Calculated properties

| Formula | Case | Functional | Remark | Result |
|---|---|---|---|---|
| initially bare InP(110) surface at HBr coverage of 4.1 nm⁻² | 1.47 nm² cell | r²SCAN+rVV10 | - | mean QTAIM (Bader) atomic charge in the starting surface, surface In subsequently bonded to 1 added Br 0.87 e; post-modification mean Bader charge of surface In bound to 1 added Br 1.12 e; pre-modification average In–P back-bond distance (bonds that remain unbroken) at surface In sites that bind 1 added Br 2.512 Å; mean In–P back-bond length after modification, intact back bonds of surface In bonded to 1 added Br 2.542 Å |
| F-covered Al(110) at a coverage of 17.8 F atoms/nm², starting from the clean surface | 0.90 nm² cell | r²SCAN+rVV10 | a rebuilt layer, which a real surface needn't reach | mean Bader charge of lifted surface Al bonded to 6 F from the added atoms, before modification -0.07 e; ⟨d_Al–Al⟩ of intact back bonds prior to surface modification (lifted surface Al bearing 6 added F) 2.820 Å; mean Al–Al back-bond length after modification (intact bonds, lifted surface Al bound to 6 added F) 2.823 Å |
| initially bare Pt(111), after adsorbing 11.2 Br per nm² | 0.80 nm² cell | r²SCAN+rVV10 | a rebuilt layer, which a real surface needn't reach; r2SCAN+rVV10's magnetism here may be an artefact | mean QTAIM (Bader) atomic charge in the starting surface, surface Pt subsequently bonded to 1 added Br -0.05 e; post-modification mean Bader charge of surface Pt bound to 1 added Br 0.08 e; average initial length of the Pt–Pt back bonds left unbroken by the modification, for surface Pt atoms that bond to 1 added Br 2.783 Å; mean bond distance from surface Pt carrying 1 added Br to its back-bonded Pt neighbours, intact bonds, after modification 2.777 Å |
| initially bare RuAl(110), after adsorbing 16.0 Cl per nm² | 1.00 nm² cell | r²SCAN+rVV10 | a rebuilt layer, which a real surface needn't reach; r2SCAN+rVV10's magnetism here may be an artefact | mean QTAIM (Bader) atomic charge in the starting surface, surface Al subsequently bonded to 1 added Cl 1.72 e; post-modification mean Bader charge of surface Al bound to 1 added Cl 2.15 e; pre-modification average Al–Ru back-bond distance (bonds that remain unbroken) at surface Al sites that bind 1 added Cl 2.574 Å; mean Al–Ru back-bond length after modification, intact back bonds of surface Al bonded to 1 added Cl 2.612 Å |
| bixbyite-type In2O3(111) with 5.1 HF per nm² adsorbed on the clean surface | 1.78 nm² cell | r²SCAN+rVV10 | a rebuilt layer, which a real surface needn't reach | mean Bader charge of lifted surface O bonded to 1 H from the added atoms, before modification -1.28 e; average Bader atomic charge after the modification, for lifted surface O bonded to 1 of the added H -1.26 e; mean intact O–In back-bond length prior to modification for a raised surface O atom that binds 1 added H 2.087 Å; mean d(O–In) of intact back bonds after modification (lifted surface O bearing 1 added H) 2.200 Å |
| initially bare Ge(100), with buckled dimers (p(2×2)), after adsorbing 6.3 F per nm² | 1.28 nm² cell | r²SCAN+rVV10 | - | mean QTAIM (Bader) atomic charge in the starting surface, surface Ge subsequently bonded to 1 added F 0.07 e; post-modification mean Bader charge of surface Ge bound to 1 added F 0.72 e; average initial length of the Ge–Ge back bonds left unbroken by the modification, for surface Ge atoms that bond to 1 added F 2.500 Å; mean bond distance from surface Ge carrying 1 added F to its back-bonded Ge neighbours, intact bonds, after modification 2.470 Å |
| hydroxylated m-HfO2 (-111) surface, terminal OH density 2.3 nm⁻² and bridging OH density 2.3 nm⁻², following replacement of 0.8 OH nm⁻² by F | 1.31 nm² cell | r²SCAN+rVV10 | - | mean QTAIM (Bader) atomic charge in the starting surface, surface Hf subsequently bonded to 1 added F 2.72 e; post-modification mean Bader charge of surface Hf bound to 1 added F 2.78 e; pre-modification average Hf–O back-bond distance (bonds that remain unbroken) at surface Hf sites that bind 1 added F 2.113 Å; mean Hf–O back-bond length after modification, intact back bonds of surface Hf bonded to 1 added F 2.185 Å |
| AlN(10-10) slab, initially bare, with F surface coverage of 19.4 atoms per square nanometre | 0.93 nm² cell | r²SCAN+rVV10 | a rebuilt layer, which a real surface needn't reach | mean QTAIM (Bader) atomic charge in the starting surface, surface Al subsequently bonded to 1 added F 2.49 e; post-modification mean Bader charge of surface Al bound to 1 added F 2.53 e; pre-modification average Al–N back-bond distance (bonds that remain unbroken) at surface Al sites that bind 1 added F 1.868 Å; mean Al–N back-bond length after modification, intact back bonds of surface Al bonded to 1 added F 1.878 Å |
| initially bare Si(111), with adatoms and rest atoms (2×2), after adsorbing 11.7 H per nm² | 1.53 nm² cell | r²SCAN+rVV10 | a rebuilt layer, which a real surface needn't reach | mean QTAIM (Bader) atomic charge in the starting surface, surface Si subsequently bonded to 1 added H 0.03 e; post-modification mean Bader charge of surface Si bound to 1 added H 0.67 e; average initial length of the Si–Si back bonds left unbroken by the modification, for surface Si atoms that bond to 1 added H 2.383 Å; mean bond distance from surface Si carrying 1 added H to its back-bonded Si neighbours, intact bonds, after modification 2.347 Å |
| H-covered Cu(110) at a coverage of 2.8 H atoms/nm², starting from the clean surface | 0.72 nm² cell | r²SCAN+rVV10 | - | mean QTAIM (Bader) atomic charge in the starting surface, surface Cu subsequently bonded to 1 added H -0.01 e; post-modification mean Bader charge of surface Cu bound to 1 added H 0.10 e; average initial length of the Cu–Cu back bonds left unbroken by the modification, for surface Cu atoms that bond to 1 added H 2.496 Å; mean bond distance from surface Cu carrying 1 added H to its back-bonded Cu neighbours, intact bonds, after modification 2.509 Å |
| reorganized amorphous InGaZnO4 surface with OH termination after HF adsorption to a coverage of 1.7 nm⁻² | 1.16 nm² cell | r²SCAN+rVV10 | a rebuilt layer, which a real surface needn't reach; one patch of a glass that a learned potential made | mean QTAIM (Bader) atomic charge in the starting surface, surface Ga subsequently bonded to 1 added F 1.91 e; post-modification mean Bader charge of surface Ga bound to 1 added F 2.02 e; pre-modification average Ga–O back-bond distance (bonds that remain unbroken) at surface Ga sites that bind 1 added F 1.858 Å; mean Ga–O back-bond length after modification, intact back bonds of surface Ga bonded to 1 added F 1.915 Å |
| rearranged fluorinated β-Ga2O3(010) surface (terminal and bridging F) at an adsorbed HF coverage of 5.8 nm⁻² | 1.37 nm² cell | r²SCAN+rVV10 | a rebuilt layer, which a real surface needn't reach | mean Bader charge of lifted surface O bonded to 2 H from the added atoms, before modification -1.32 e; average Bader atomic charge after the modification, for lifted surface O bonded to 2 of the added H -1.20 e; mean intact O–Ga back-bond length prior to modification for a raised surface O atom that binds 2 added H 1.862 Å; mean d(O–Ga) of intact back bonds after modification (lifted surface O bearing 2 added H) 2.013 Å |
| reorganized amorphous Al2O3 surface with OH termination after HCl adsorption to a coverage of 1.8 nm⁻² | 1.11 nm² cell | r²SCAN+rVV10 | a rebuilt layer, which a real surface needn't reach; one patch of a glass that a learned potential made | mean QTAIM (Bader) atomic charge in the starting surface, surface O subsequently bonded to 1 added H -1.71 e; post-modification mean Bader charge of surface O bound to 1 added H -1.50 e; pre-modification average O–Al back-bond distance (bonds that remain unbroken) at surface O sites that bind 1 added H 1.918 Å; mean O–Al back-bond length after modification, intact back bonds of surface O bonded to 1 added H 1.869 Å |
| rearranged amorphous SiO2 with free OH groups after adsorption of 4.1 HCl/nm² | 1.45 nm² cell | r²SCAN+rVV10 | a rebuilt layer, which a real surface needn't reach; one patch of a glass that a learned potential made | mean QTAIM (Bader) atomic charge in the starting surface, surface Si subsequently bonded to 1 added Cl 3.34 e; post-modification mean Bader charge of surface Si bound to 1 added Cl 3.30 e; pre-modification average Si–O back-bond distance (bonds that remain unbroken) at surface Si sites that bind 1 added Cl 1.635 Å; mean Si–O back-bond length after modification, intact back bonds of surface Si bonded to 1 added Cl 1.615 Å |
| GaN (0001) face bearing H2O on one in four first-layer Ga atoms and OH on all the others, once it has adsorbed 3.8 HF/nm² | 1.05 nm² cell | r²SCAN+rVV10 | a rebuilt layer, which a real surface needn't reach; the polar slab has an unscreened field; the starting surface has a lower form | mean QTAIM (Bader) atomic charge in the starting surface, surface O subsequently bonded to 1 added H -1.26 e; post-modification mean Bader charge of surface O bound to 1 added H -1.26 e |
| fluorinated wurtzite ZnO(0001) (5.6 bridging F/nm²) after adsorption of 1.8 HF/nm² | 1.08 nm² cell | r²SCAN+rVV10 | a rebuilt layer, which a real surface needn't reach; the polar slab has an unscreened field | mean Bader charge of lifted surface O bonded to 1 H from the added atoms, before modification -1.26 e; average Bader atomic charge after the modification, for lifted surface O bonded to 1 of the added H -1.23 e; mean intact O–Zn back-bond length prior to modification for a raised surface O atom that binds 1 added H 1.993 Å; mean d(O–Zn) of intact back bonds after modification (lifted surface O bearing 1 added H) 2.057 Å |